Calculated properties

1. Ag3CuIn4Te8 [#81], negative charge carriers (e⁻): HSE06 with spin–orbit coupling 300 K Seebeck coefficient when doped to 1e+18 carriers per cubic centimeter -181 μV K⁻¹, 300 K Seebeck coefficient when doped to 1e+19 carriers per cubic centimeter -60 μV K⁻¹
2. Na2HPO4·H2O [#2], positive charge carriers (holes): r²SCAN with spin–orbit coupling (remark: The holes are so heavy that they may hop rather than move in bands, which the calculation assumes) 300 K Seebeck coefficient when doped to 1e+18 carriers per cubic centimeter 807 μV K⁻¹, 300 K Seebeck coefficient when doped to 1e+19 carriers per cubic centimeter 609 μV K⁻¹, 300 K Seebeck coefficient when doped to 1e+20 carriers per cubic centimeter 410 μV K⁻¹, 300 K Seebeck coefficient when doped to 1e+21 carriers per cubic centimeter 209 μV K⁻¹
3. MoO6Sr3 [#12], negative charge carriers (e⁻): HSE06 with spin–orbit coupling 300 K Seebeck coefficient when doped to 1e+18 carriers per cubic centimeter -534 μV K⁻¹, 300 K Seebeck coefficient when doped to 1e+19 carriers per cubic centimeter -339 μV K⁻¹, 300 K Seebeck coefficient when doped to 1e+20 carriers per cubic centimeter -169 μV K⁻¹, 300 K Seebeck coefficient when doped to 1e+21 carriers per cubic centimeter -85 μV K⁻¹
4. BaF7Ta [#11], positive charge carriers (holes): HSE06 with spin–orbit coupling (remark: The holes are so heavy that they may hop rather than move in bands, which the calculation assumes) 300 K Seebeck coefficient when doped to 1e+18 carriers per cubic centimeter 774 μV K⁻¹, 300 K Seebeck coefficient when doped to 1e+19 carriers per cubic centimeter 576 μV K⁻¹, 300 K Seebeck coefficient when doped to 1e+20 carriers per cubic centimeter 380 μV K⁻¹, 300 K Seebeck coefficient when doped to 1e+21 carriers per cubic centimeter 195 μV K⁻¹
5. Ba3O8Ta2 [#166], negative charge carriers (e⁻): HSE06 with spin–orbit coupling 300 K Seebeck coefficient when doped to 1e+18 carriers per cubic centimeter -386 μV K⁻¹, 300 K Seebeck coefficient when doped to 1e+19 carriers per cubic centimeter -197 μV K⁻¹, 300 K Seebeck coefficient when doped to 1e+20 carriers per cubic centimeter -61 μV K⁻¹
6. BaP3 [#12], positive charge carriers (holes): r²SCAN with spin–orbit coupling (remark: The undoped crystal's own electrons and holes change the coefficient by 10 μV/K or more up to 10¹⁸ per cm³ at 600 K and up to 10¹⁹ at 900 K, and the second set's often at heavier doping and lower temperature too. Those values, of which some even have their sign reversed, hang on the gap, and on giving electrons and holes the same relaxation time. r2SCAN usually makes a gap too narrow. HSE06 gives these bands a gap of 1.16 eV) 300 K Seebeck coefficient when doped to 1e+18 carriers per cubic centimeter 592 μV K⁻¹, 300 K Seebeck coefficient when doped to 1e+19 carriers per cubic centimeter 396 μV K⁻¹, 300 K Seebeck coefficient when doped to 1e+20 carriers per cubic centimeter 214 μV K⁻¹, 300 K Seebeck coefficient when doped to 1e+21 carriers per cubic centimeter 94 μV K⁻¹
7. RbBe2P3O10 [C2/c], electrons: HSE06 with spin–orbit coupling 300 K Seebeck coefficient when doped to 1e+18 carriers per cubic centimeter -414 μV K⁻¹, 300 K Seebeck coefficient when doped to 1e+19 carriers per cubic centimeter -222 μV K⁻¹, 300 K Seebeck coefficient when doped to 1e+20 carriers per cubic centimeter -73 μV K⁻¹
8. F3OSb [#2], negative charge carriers (e⁻): HSE06 with spin–orbit coupling 300 K Seebeck coefficient when doped to 1e+18 carriers per cubic centimeter -446 μV K⁻¹, 300 K Seebeck coefficient when doped to 1e+19 carriers per cubic centimeter -252 μV K⁻¹, 300 K Seebeck coefficient when doped to 1e+20 carriers per cubic centimeter -92 μV K⁻¹, 300 K Seebeck coefficient when doped to 1e+21 carriers per cubic centimeter -22 μV K⁻¹
9. BiGaHf2Ni2 [#122], negative charge carriers (e⁻): r²SCAN with spin–orbit coupling (remark: The undoped crystal's own electrons and holes change the coefficient by 10 μV/K or more up to 10¹⁹ per cm³ at 600 K and up to 10²⁰ at 900 K, and the second set's often at heavier doping and lower temperature too. Those values hang on the gap, and on giving electrons and holes the same relaxation time. HSE06 gives these bands a gap of 0.42 eV) 300 K Seebeck coefficient when doped to 1e+18 carriers per cubic centimeter -501 μV K⁻¹, 300 K Seebeck coefficient when doped to 1e+19 carriers per cubic centimeter -310 μV K⁻¹, 300 K Seebeck coefficient when doped to 1e+20 carriers per cubic centimeter -158 μV K⁻¹, 300 K Seebeck coefficient when doped to 1e+21 carriers per cubic centimeter -46 μV K⁻¹
10. barium zirconium oxide [#140], negative charge carriers (e⁻): r²SCAN with spin–orbit coupling 300 K Seebeck coefficient when doped to 1e+18 carriers per cubic centimeter -522 μV K⁻¹, 300 K Seebeck coefficient when doped to 1e+19 carriers per cubic centimeter -327 μV K⁻¹, 300 K Seebeck coefficient when doped to 1e+20 carriers per cubic centimeter -157 μV K⁻¹, 300 K Seebeck coefficient when doped to 1e+21 carriers per cubic centimeter -51 μV K⁻¹
11. Y2Si3O3N4 [P-421m], electrons: r²SCAN with spin–orbit coupling 300 K Seebeck coefficient when doped to 1e+18 carriers per cubic centimeter -450 μV K⁻¹, 300 K Seebeck coefficient when doped to 1e+19 carriers per cubic centimeter -256 μV K⁻¹, 300 K Seebeck coefficient when doped to 1e+20 carriers per cubic centimeter -95 μV K⁻¹, 300 K Seebeck coefficient when doped to 1e+21 carriers per cubic centimeter -23 μV K⁻¹
12. O12Rh2Se4Sr [#10], negative charge carriers (e⁻): HSE06 with spin–orbit coupling 300 K Seebeck coefficient when doped to 1e+18 carriers per cubic centimeter -620 μV K⁻¹, 300 K Seebeck coefficient when doped to 1e+19 carriers per cubic centimeter -424 μV K⁻¹, 300 K Seebeck coefficient when doped to 1e+20 carriers per cubic centimeter -246 μV K⁻¹, 300 K Seebeck coefficient when doped to 1e+21 carriers per cubic centimeter -116 μV K⁻¹
13. Cu2HgSiS4 [I-42m], electrons: HSE06 with spin–orbit coupling 300 K Seebeck coefficient when doped to 1e+18 carriers per cubic centimeter -302 μV K⁻¹, 300 K Seebeck coefficient when doped to 1e+19 carriers per cubic centimeter -128 μV K⁻¹, 300 K Seebeck coefficient when doped to 1e+20 carriers per cubic centimeter -37 μV K⁻¹
14. pyrite-type palladium dinitride [#205], negative charge carriers (e⁻): r²SCAN with spin–orbit coupling (remark: The undoped crystal's own electrons and holes change the coefficient by 10 μV/K or more up to 10²⁰ per cm³ at 300 K, up to 10²¹ at 600 K and up to 10²¹ at 900 K, and the second set's often at heavier doping and lower temperature too. Those values, of which some even have their sign reversed, hang on the gap, and on giving electrons and holes the same relaxation time. r2SCAN usually makes a gap too narrow. HSE06 gives these bands a gap of 0.16 eV) 300 K Seebeck coefficient when doped to 1e+18 carriers per cubic centimeter 11 μV K⁻¹, 300 K Seebeck coefficient when doped to 1e+19 carriers per cubic centimeter -6 μV K⁻¹, 300 K Seebeck coefficient when doped to 1e+20 carriers per cubic centimeter -105 μV K⁻¹, 300 K Seebeck coefficient when doped to 1e+21 carriers per cubic centimeter -41 μV K⁻¹
15. Ag2Al2Te3S [C2], electrons: HSE06 with spin–orbit coupling 300 K Seebeck coefficient when doped to 1e+18 carriers per cubic centimeter -279 μV K⁻¹, 300 K Seebeck coefficient when doped to 1e+19 carriers per cubic centimeter -111 μV K⁻¹, 300 K Seebeck coefficient when doped to 1e+20 carriers per cubic centimeter -30 μV K⁻¹
16. RbSbBrF3 [P-1], electrons: HSE06 with spin–orbit coupling 300 K Seebeck coefficient when doped to 1e+18 carriers per cubic centimeter -496 μV K⁻¹, 300 K Seebeck coefficient when doped to 1e+19 carriers per cubic centimeter -300 μV K⁻¹, 300 K Seebeck coefficient when doped to 1e+20 carriers per cubic centimeter -128 μV K⁻¹, 300 K Seebeck coefficient when doped to 1e+21 carriers per cubic centimeter -48 μV K⁻¹
17. Mg2AsN3 [Cmc21], electrons: r²SCAN with spin–orbit coupling 300 K Seebeck coefficient when doped to 1e+18 carriers per cubic centimeter -336 μV K⁻¹, 300 K Seebeck coefficient when doped to 1e+19 carriers per cubic centimeter -154 μV K⁻¹, 300 K Seebeck coefficient when doped to 1e+20 carriers per cubic centimeter -43 μV K⁻¹
18. RbC4N5 [P21/c], holes: HSE06 with spin–orbit coupling (remark: The holes are so heavy that they may hop rather than move in bands, which the calculation assumes) 300 K Seebeck coefficient when doped to 1e+18 carriers per cubic centimeter 733 μV K⁻¹, 300 K Seebeck coefficient when doped to 1e+19 carriers per cubic centimeter 534 μV K⁻¹, 300 K Seebeck coefficient when doped to 1e+20 carriers per cubic centimeter 336 μV K⁻¹, 300 K Seebeck coefficient when doped to 1e+21 carriers per cubic centimeter 135 μV K⁻¹
19. Ba4Se3Si2Te5 [#1], negative charge carriers (e⁻): r²SCAN with spin–orbit coupling 300 K Seebeck coefficient when doped to 1e+18 carriers per cubic centimeter -535 μV K⁻¹, 300 K Seebeck coefficient when doped to 1e+19 carriers per cubic centimeter -338 μV K⁻¹, 300 K Seebeck coefficient when doped to 1e+20 carriers per cubic centimeter -153 μV K⁻¹, 300 K Seebeck coefficient when doped to 1e+21 carriers per cubic centimeter -32 μV K⁻¹
20. AlBeNa3O8Si2 [#18], negative charge carriers (e⁻): r²SCAN with spin–orbit coupling 300 K Seebeck coefficient when doped to 1e+18 carriers per cubic centimeter -403 μV K⁻¹, 300 K Seebeck coefficient when doped to 1e+19 carriers per cubic centimeter -213 μV K⁻¹, 300 K Seebeck coefficient when doped to 1e+20 carriers per cubic centimeter -68 μV K⁻¹
21. ThCr2Si2-type BaCu2S2, negative charge carriers (e⁻): r²SCAN with spin–orbit coupling (remark: The undoped crystal's own electrons and holes change the coefficient by 10 μV/K or more up to 10¹⁹ per cm³ at 900 K, and the second set's often at heavier doping and lower temperature too. Those values hang on the gap, and on giving electrons and holes the same relaxation time. r2SCAN usually makes a gap too narrow. HSE06 gives these bands a gap of 1.45 eV) 300 K Seebeck coefficient when doped to 1e+18 carriers per cubic centimeter -402 μV K⁻¹, 300 K Seebeck coefficient when doped to 1e+19 carriers per cubic centimeter -214 μV K⁻¹, 300 K Seebeck coefficient when doped to 1e+20 carriers per cubic centimeter -82 μV K⁻¹
22. Ba2ZnO3 [C2/c], holes: r²SCAN with spin–orbit coupling 300 K Seebeck coefficient when doped to 1e+18 carriers per cubic centimeter 721 μV K⁻¹, 300 K Seebeck coefficient when doped to 1e+19 carriers per cubic centimeter 523 μV K⁻¹, 300 K Seebeck coefficient when doped to 1e+20 carriers per cubic centimeter 325 μV K⁻¹, 300 K Seebeck coefficient when doped to 1e+21 carriers per cubic centimeter 130 μV K⁻¹
23. AgCNH2S2 [#122], positive charge carriers (holes): r²SCAN with spin–orbit coupling 300 K Seebeck coefficient when doped to 1e+18 carriers per cubic centimeter 725 μV K⁻¹, 300 K Seebeck coefficient when doped to 1e+19 carriers per cubic centimeter 527 μV K⁻¹, 300 K Seebeck coefficient when doped to 1e+20 carriers per cubic centimeter 330 μV K⁻¹, 300 K Seebeck coefficient when doped to 1e+21 carriers per cubic centimeter 143 μV K⁻¹
24. zinc orthosilicate-III [#62], negative charge carriers (e⁻): r²SCAN with spin–orbit coupling 300 K Seebeck coefficient when doped to 1e+18 carriers per cubic centimeter -368 μV K⁻¹, 300 K Seebeck coefficient when doped to 1e+19 carriers per cubic centimeter -181 μV K⁻¹, 300 K Seebeck coefficient when doped to 1e+20 carriers per cubic centimeter -53 μV K⁻¹
25. Pd3S8V2 [#164], negative charge carriers (e⁻): HSE06 with spin–orbit coupling 300 K Seebeck coefficient when doped to 1e+18 carriers per cubic centimeter -553 μV K⁻¹, 300 K Seebeck coefficient when doped to 1e+19 carriers per cubic centimeter -356 μV K⁻¹, 300 K Seebeck coefficient when doped to 1e+20 carriers per cubic centimeter -174 μV K⁻¹, 300 K Seebeck coefficient when doped to 1e+21 carriers per cubic centimeter -46 μV K⁻¹
26. Ag2GeHgSTe3 [#8], positive charge carriers (holes): HSE06 with spin–orbit coupling 300 K Seebeck coefficient when doped to 1e+18 carriers per cubic centimeter 356 μV K⁻¹, 300 K Seebeck coefficient when doped to 1e+19 carriers per cubic centimeter 182 μV K⁻¹, 300 K Seebeck coefficient when doped to 1e+20 carriers per cubic centimeter 94 μV K⁻¹, 300 K Seebeck coefficient when doped to 1e+21 carriers per cubic centimeter 46 μV K⁻¹
27. CdZnSeS [R3m], electrons: r²SCAN with spin–orbit coupling 300 K Seebeck coefficient when doped to 1e+18 carriers per cubic centimeter -246 μV K⁻¹, 300 K Seebeck coefficient when doped to 1e+19 carriers per cubic centimeter -90 μV K⁻¹, 300 K Seebeck coefficient when doped to 1e+20 carriers per cubic centimeter -25 μV K⁻¹
28. CaO2Sr [#123], positive charge carriers (holes): HSE06 with spin–orbit coupling 300 K Seebeck coefficient when doped to 1e+18 carriers per cubic centimeter 665 μV K⁻¹, 300 K Seebeck coefficient when doped to 1e+19 carriers per cubic centimeter 469 μV K⁻¹, 300 K Seebeck coefficient when doped to 1e+20 carriers per cubic centimeter 287 μV K⁻¹, 300 K Seebeck coefficient when doped to 1e+21 carriers per cubic centimeter 148 μV K⁻¹
29. Ba2BiSbZn [#36], negative charge carriers (e⁻): r²SCAN with spin–orbit coupling (remark: The undoped crystal's own electrons and holes change the coefficient by 10 μV/K or more up to 10¹⁹ per cm³ at 600 K and up to 10¹⁹ at 900 K, and the second set's often at heavier doping and lower temperature too. Those values hang on the gap, and on giving electrons and holes the same relaxation time. r2SCAN usually makes a gap too narrow. HSE06 gives these bands a gap of 0.25 eV) 300 K Seebeck coefficient when doped to 1e+18 carriers per cubic centimeter -208 μV K⁻¹, 300 K Seebeck coefficient when doped to 1e+19 carriers per cubic centimeter -91 μV K⁻¹, 300 K Seebeck coefficient when doped to 1e+20 carriers per cubic centimeter -67 μV K⁻¹
30. HoAl3(BO3)4 [R32], holes: r²SCAN with spin–orbit coupling (remark: The holes are so heavy that they may hop rather than move in bands, which the calculation assumes) 300 K Seebeck coefficient when doped to 1e+18 carriers per cubic centimeter 808 μV K⁻¹, 300 K Seebeck coefficient when doped to 1e+19 carriers per cubic centimeter 610 μV K⁻¹, 300 K Seebeck coefficient when doped to 1e+20 carriers per cubic centimeter 411 μV K⁻¹, 300 K Seebeck coefficient when doped to 1e+21 carriers per cubic centimeter 210 μV K⁻¹
31. Cu3Sb4Y3 [#220], negative charge carriers (e⁻): HSE06 with spin–orbit coupling 300 K Seebeck coefficient when doped to 1e+18 carriers per cubic centimeter -377 μV K⁻¹, 300 K Seebeck coefficient when doped to 1e+19 carriers per cubic centimeter -189 μV K⁻¹, 300 K Seebeck coefficient when doped to 1e+20 carriers per cubic centimeter -59 μV K⁻¹, 300 K Seebeck coefficient when doped to 1e+21 carriers per cubic centimeter -28 μV K⁻¹
32. Ca2SSe [#166], positive charge carriers (holes): r²SCAN with spin–orbit coupling 300 K Seebeck coefficient when doped to 1e+18 carriers per cubic centimeter 450 μV K⁻¹, 300 K Seebeck coefficient when doped to 1e+19 carriers per cubic centimeter 261 μV K⁻¹, 300 K Seebeck coefficient when doped to 1e+20 carriers per cubic centimeter 122 μV K⁻¹, 300 K Seebeck coefficient when doped to 1e+21 carriers per cubic centimeter 41 μV K⁻¹